A sheet of Sc₂PTe₂ (space group R3̄m, rhombohedral) (2-layer slab) was studied in rVV10, where its electron work function equals 5.57 eV.
Within BLYP, cadmium incorporated on the indium sublattice (Cd_In) in Mg₆LaIn₂ (space group P4/mmm, tetragonal) (1 out of 8) is found to have a density of states within about 0.4 eV of the Fermi energy of 0.481 states/eV per atom.
Within sX-LDA, a (100) film of InAl2P2As (about 8 Å thick (on the ordered crystal's own axes), with Sb for the outermost As) is found to have a theoretical band gap of 0.95 eV.
KTmS2 (space group R-3m) was studied in HSE12 (remark: doubtful), where its theoretical band gap equals 3.51 eV.
Cl substituting for O (site 2 of 2) in ReO2F3 (space group P21/c) (1 in 16) was studied in rVV10, where its total magnetic moment per cell equals 1 μB.
Within rVV10, Ta2CrS6 (space group C2/m) is found to have a density of states within about 0.2 eV of the Fermi energy of 0.322 states/eV per atom, a spin polarization ratio near the Fermi energy of -54.11 %, a polycrystalline shear modulus in the Voigt-Reuss-Hill approximation of 21.71 GPa, an isotropic Young's modulus in the Voigt–Reuss–Hill (VRH) scheme of 55.63 GPa, a maximum atom-resolved spin moment of 2.369 μB and a VRH Poisson's ratio of 0.281.
Within PBEsol+DMFT, CaYNi₂As₂ (space group P3̄m1, trigonal) is found to have a maximum long-time d-shell magnetic moment in the paramagnetic phase of 0.055 μB and a max. instantaneous d moment of 0.944 μB.
A (001) film of Ca₂CdO₃ (slab thickness ca. 10 Å, Miller indices {110} referred to the underlying cubic lattice) was studied in PBEsol, where its theoretical direct gap Eg,dir equals 1.499 eV.
Within PBEsol, cadmium incorporated on the lead sublattice (Cd_Pb) in PbO₂ (space group Pnma, orthorhombic) (doped with 25% cadmium) is found to have a density of states within about 0.4 eV of the Fermi energy of 0.811 states/eV per atom.
Within vdW-DF-cx, neutral antisite lithium on the silicon sublattice (Li_Si) in Li₂BaSiTe₄ (space group I4̄2m, tetragonal) (32-atom cell, μi = μi(pure element)) (remark: doubtful: it includes the strain energy of another functional's geometry) is found to have a formation energy E_f of 1.53 eV.
Within PBEsol, neutral interstitial oxygen (Oᵢ) in CaMg₃O₄ (space group Pmmm, orthorhombic) (32-atom cell, μi = μi(pure element)) is found to have a formation energy E_f of 0.70 eV.
Within MS-PBEl, the (100) surface plane of SrNbIr (space group P4/nmm, tetragonal) (9.1-Å-thick slab) is found to have a theoretical band gap of 0.00 eV.
Within r²SCAN, mercury incorporated on the silver sublattice (Hg_Ag) in AgGa₃As₂Se₂ (space group P4̄m2, tetragonal) (1 out of 4) is found to have a cell parameter a of 4.032 Å, a lattice constant c of 11.94 Å, a mean dopant-site bond length (CN = 4) of 2.706 Å and a per-atom volume change ΔV/V0 of 1.766 %.
Within r²SCAN, the (010) surface plane of AgHgSI (space group P2₁2₁2₁, orthorhombic) (3.8-Å-thick slab) is found to have a valence band maximum below the vacuum level of 5.81 eV.
Within PBEsol, a (010) film of BeZnSe₂ (slab thickness ca. 8 Å, Miller indices {110} referred to the underlying cubic lattice) is found to have a conduction band minimum below the vacuum level of 3.13 eV.
Within MACE-MPA-0 (machine-learned potential), Ca₄Cd₃CuO₈ (space group I4/mmm, tetragonal) is found to have an atomic volume of 14.0 Å^3/atom.